Calculated properties

Formula, Theory, Remark, Result
pseudomorphic Mo/Ir(110), DFT-PBEsol, the same calculation in r2SCAN+rVV10 missed its lab check on wetting, "wetting energy per atom for monolayer 1 (relative to unstrained bulk metal, negative if wetting is favorable) -0.40 eV; incremental formation energy per atom of layer 2 vs. unstrained bulk metal 0.37 eV; incremental formation energy per atom of layer 3 vs. unstrained bulk metal 0.21 eV; excess surface energy of the monolayer-covered substrate over the bare substrate, bulk-metal reference -0.62 J/m²; energy released per atom on forming the first monolayer from free gas-phase atoms (positive if exothermic) 7.52 eV; energy per atom to bury the first monolayer beneath the top substrate layer -0.44 eV"
pseudomorphic Ni/Au(111), rev-vdW-DF2, the same calculation in r2SCAN+rVV10 missed its lab check on wetting, "wetting energy per atom for monolayer 1 (relative to unstrained bulk metal, negative if wetting is favorable) 1.02 eV; incremental formation energy per atom of layer 2 vs. unstrained bulk metal 0.27 eV; incremental formation energy per atom of layer 3 vs. unstrained bulk metal 0.48 eV; excess surface energy of the monolayer-covered substrate over the bare substrate, bulk-metal reference 2.20 J/m²; energy per atom to bury the first monolayer beneath the top substrate layer -0.64 eV"
pseudomorphic Rh/Os(0001), DFT-PBEsol, the same calculation in r2SCAN+rVV10 missed its lab check on wetting, "wetting energy per atom for monolayer 1 (relative to unstrained bulk metal, negative if wetting is favorable) -0.39 eV; incremental formation energy per atom of layer 2 vs. unstrained bulk metal 0.06 eV; incremental formation energy per atom of layer 3 vs. unstrained bulk metal 0.07 eV; excess surface energy of the monolayer-covered substrate over the bare substrate, bulk-metal reference -0.97 J/m²; energy released per atom on forming the first monolayer from free gas-phase atoms (positive if exothermic) 7.07 eV; energy per atom to bury the first monolayer beneath the top substrate layer 0.58 eV"
pseudomorphic Cu on Co(0001), RPBE, the same calculation in r2SCAN+rVV10 missed its lab check on wetting, "wetting energy per atom for monolayer 1 (relative to unstrained bulk metal, negative if wetting is favorable) -0.11 eV; incremental formation energy per atom of layer 2 vs. unstrained bulk metal 0.00 eV; incremental formation energy per atom of layer 3 vs. unstrained bulk metal 0.01 eV; excess surface energy of the monolayer-covered substrate over the bare substrate, bulk-metal reference -0.32 J/m²; energy released per atom on forming the first monolayer from free gas-phase atoms (positive if exothermic) 3.15 eV; energy per atom to bury the first monolayer beneath the top substrate layer 0.45 eV"
pseudomorphic Ta on Ir(110), DFT-PBEsol, the same calculation in r2SCAN+rVV10 missed its lab check on wetting, "wetting energy per atom for monolayer 1 (relative to unstrained bulk metal, negative if wetting is favorable) -0.97 eV; incremental formation energy per atom of layer 2 vs. unstrained bulk metal 0.35 eV; incremental formation energy per atom of layer 3 vs. unstrained bulk metal 0.12 eV; excess surface energy of the monolayer-covered substrate over the bare substrate, bulk-metal reference -1.50 J/m²; energy released per atom on forming the first monolayer from free gas-phase atoms (positive if exothermic) 9.90 eV; energy per atom to bury the first monolayer beneath the top substrate layer -0.64 eV"
V grown pseudomorphically on fcc Co(111), rev-vdW-DF2, the same calculation in r2SCAN+rVV10 missed its lab check on wetting, "wetting energy per atom for monolayer 1 (relative to unstrained bulk metal, negative if wetting is favorable) 0.38 eV; incremental formation energy per atom of layer 2 vs. unstrained bulk metal 0.16 eV; incremental formation energy per atom of layer 3 vs. unstrained bulk metal 0.27 eV; excess surface energy of the monolayer-covered substrate over the bare substrate, bulk-metal reference 1.15 J/m²"
pseudomorphic Al/Pd(110), rev-vdW-DF2, the same calculation in r2SCAN+rVV10 missed its lab check on wetting, "wetting energy per atom for monolayer 1 (relative to unstrained bulk metal, negative if wetting is favorable) -2.13 eV; incremental formation energy per atom of layer 2 vs. unstrained bulk metal 0.02 eV; incremental formation energy per atom of layer 3 vs. unstrained bulk metal -0.20 eV; excess surface energy of the monolayer-covered substrate over the bare substrate, bulk-metal reference -3.15 J/m²; energy released per atom on forming the first monolayer from free gas-phase atoms (positive if exothermic) 5.48 eV; energy per atom to bury the first monolayer beneath the top substrate layer -0.13 eV"
pseudomorphic Co/Al(111), RPBE, the same calculation in r2SCAN+rVV10 missed its lab check on wetting, "wetting energy per atom for monolayer 1 (relative to unstrained bulk metal, negative if wetting is favorable) 0.51 eV; incremental formation energy per atom of layer 2 vs. unstrained bulk metal 0.21 eV; incremental formation energy per atom of layer 3 vs. unstrained bulk metal 0.33 eV; excess surface energy of the monolayer-covered substrate over the bare substrate, bulk-metal reference 1.14 J/m²; energy released per atom on forming the first monolayer from free gas-phase atoms (positive if exothermic) 3.84 eV; energy per atom to bury the first monolayer beneath the top substrate layer -0.94 eV"
pseudomorphic Ni on monolayer h-BN, rev-vdW-DF2, the same calculation in r2SCAN+rVV10 missed its lab check on wetting; a layer relaxed to another structure in this method, "wetting energy per atom for monolayer 1 (relative to unstrained bulk metal, negative if wetting is favorable) 1.38 eV; incremental formation energy per atom of layer 2 vs. unstrained bulk metal -0.09 eV; excess surface energy of the monolayer-covered substrate over the bare substrate, bulk-metal reference 4.06 J/m²"
pseudomorphic Co/Pt(110), r2SCAN+rVV10, "this method missed its lab check on wetting; the slab's magnetism may be an artefact; the reference is hcp Co, though this method puts fcc lower", "wetting energy per atom for monolayer 1 (relative to unstrained bulk metal, negative if wetting is favorable) -0.45 eV; incremental formation energy per atom of layer 2 vs. unstrained bulk metal 0.77 eV; excess surface energy of the monolayer-covered substrate over the bare substrate, bulk-metal reference -0.66 J/m²"
"pseudomorphic Ti on bare θ-TaN(0001), ending in Ta", rev-vdW-DF2, the same calculation in r2SCAN+rVV10 missed its lab check on wetting, "wetting energy per atom for monolayer 1 (relative to unstrained bulk metal, negative if wetting is favorable) -0.35 eV; incremental formation energy per atom of layer 2 vs. unstrained bulk metal 0.01 eV; incremental formation energy per atom of layer 3 vs. unstrained bulk metal 0.06 eV; excess surface energy of the monolayer-covered substrate over the bare substrate, bulk-metal reference -0.76 J/m²; energy released per atom on forming the first monolayer from free gas-phase atoms (positive if exothermic) 5.74 eV"
coherent epitaxial W layer on clean TiN(100), RPBE, the same calculation in r2SCAN+rVV10 missed its lab check on wetting, "wetting energy per atom for monolayer 1 (relative to unstrained bulk metal, negative if wetting is favorable) 2.07 eV; incremental formation energy per atom of layer 2 vs. unstrained bulk metal 0.04 eV; incremental formation energy per atom of layer 3 vs. unstrained bulk metal 0.39 eV; excess surface energy of the monolayer-covered substrate over the bare substrate, bulk-metal reference 3.72 J/m²; energy released per atom on forming the first monolayer from free gas-phase atoms (positive if exothermic) 5.58 eV"
pseudomorphic Al on Os(0001), rev-vdW-DF2, the same calculation in r2SCAN+rVV10 missed its lab check on wetting, "wetting energy per atom for monolayer 1 (relative to unstrained bulk metal, negative if wetting is favorable) -0.97 eV; incremental formation energy per atom of layer 2 vs. unstrained bulk metal -0.23 eV; incremental formation energy per atom of layer 3 vs. unstrained bulk metal 0.14 eV; excess surface energy of the monolayer-covered substrate over the bare substrate, bulk-metal reference -2.37 J/m²; energy released per atom on forming the first monolayer from free gas-phase atoms (positive if exothermic) 4.31 eV; energy per atom to bury the first monolayer beneath the top substrate layer 0.34 eV"
Re grown pseudomorphically on clean WC(0001) with W termination, RPBE, the same calculation in r2SCAN+rVV10 missed its lab check on wetting, "wetting energy per atom for monolayer 1 (relative to unstrained bulk metal, negative if wetting is favorable) 0.40 eV; incremental formation energy per atom of layer 2 vs. unstrained bulk metal -0.35 eV; incremental formation energy per atom of layer 3 vs. unstrained bulk metal 0.25 eV; excess surface energy of the monolayer-covered substrate over the bare substrate, bulk-metal reference 0.87 J/m²; energy released per atom on forming the first monolayer from free gas-phase atoms (positive if exothermic) 6.65 eV"
pseudomorphic Ag on Os(0001), rev-vdW-DF2, the same calculation in r2SCAN+rVV10 missed its lab check on wetting, "wetting energy per atom for monolayer 1 (relative to unstrained bulk metal, negative if wetting is favorable) -0.31 eV; incremental formation energy per atom of layer 2 vs. unstrained bulk metal 0.01 eV; incremental formation energy per atom of layer 3 vs. unstrained bulk metal 0.08 eV; excess surface energy of the monolayer-covered substrate over the bare substrate, bulk-metal reference -0.77 J/m²; energy released per atom on forming the first monolayer from free gas-phase atoms (positive if exothermic) 3.08 eV; energy per atom to bury the first monolayer beneath the top substrate layer 1.67 eV"
pseudomorphic Pb/Zr(0001), rev-vdW-DF2, the same calculation in r2SCAN+rVV10 missed its lab check on wetting, "wetting energy per atom for monolayer 1 (relative to unstrained bulk metal, negative if wetting is favorable) -0.71 eV; incremental formation energy per atom of layer 2 vs. unstrained bulk metal 0.27 eV; excess surface energy of the monolayer-covered substrate over the bare substrate, bulk-metal reference -1.28 J/m²; energy per atom to bury the first monolayer beneath the top substrate layer 0.74 eV"